[r²SCAN+rVV10] Mg3MnO4 (Cmmm), Ni substituting for Mn, 1 in 8: substitution energy = 1.36 eV
[DFT-PBEsol] GdNbO4 (C2/c), Ag substituting for Nb, 1 in 4: net spin moment of the cell = 28 μB, largest spin moment on one atom = 6.850 μB
[DFT-PBEsol] Ca1 Ge1 Pt1 (Imm2, #44), (100) facet, 10.8 Å slab: density of states within about 0.2 eV of the Fermi level = 0.414 states/eV per atom
[DFT-HSE06] Ga1 Mg4 Sn1 (P4/mmm, #123), (101) facet, 15.2 Å slab: computed band gap = 0.00 eV